Calculations on In₃AlP₂As₂ [Cm] (+1% (001) biaxial strain) with PBEsol yield an electron effective mass of 0.04 electron masses.